(010)-oriented Ru2Co3Ni2 surface (No. 8), 7.1 Å film by DFT (r2SCAN) (remark: doubtful) → electron work function 4.60 eV
(101)-oriented PdNi2Al3 surface (No. 123), 11.1 Å film by DFT (r2SCAN) → electron work function 4.44 eV
(10-10)-oriented BaY2S3 surface (No. 164), 10.3 Å film by DFT (PBEsol) → electron work function 3.63 eV
(100)-oriented YCo4Sn2Ge4 surface (No. 121), 9.8 Å film by DFT (r2SCAN) → electron work function 4.55 eV
CaNi4Sb2 (P42/mnm), (100) surface, 11.3 Å film by optB88-vdW → electron work function 3.66 eV
(110)-oriented Ru4Ni surface (No. 71), 8.6 Å film by SOGGA → electron work function 5.10 eV
D019 Fe3Ga (P63/mmc), (10-10) surface, 4.4 Å film by DFT (PBEsol) → electron work function 4.82 eV
(110)-oriented AgSbTe2 surface (No. 227), 9.0 Å film by DFT (r2SCAN) → electron work function 4.41 eV
YNiSiN, (100) film, about 7 Å thick (on the ordered crystal's own axes) by hybrid DFT (HSE06) → electron work function 3.45 eV
Pt4ZnAl3 (I4/mmm), (100) surface, 10.0 Å film by hybrid DFT (HSE06) → electron work function 4.99 eV
IrPtNi2Al4 (I4mm), (100) surface, 6.1 Å film by DFT (PBEsol) → electron work function 4.90 eV
RhAsP (P21/c), (001) surface, 11.0 Å film by DFT (r2SCAN) → electron work function 4.98 eV
Au5Zn2Ga2, (001) film, about 10 Å thick (on the ordered crystal's own axes), with Pt for the outermost Au by DFT (r2SCAN) → electron work function 4.31 eV
SrBiSe2F, Ge-for-Bi substitution (GeBi) in a sheet, 1 in 4 by DFT (PBEsol) (remark: doubtful) → electron work function 5.35 eV
Li2OsCl6 (No. 148), sheet, 2 layers by r²SCAN+rVV10 → electron work function 6.26 eV
(110)-oriented ordered CuS0.5Te0.5 surface (No. 122), 3.9 Å film by DFT (LDA) → electron work function 5.71 eV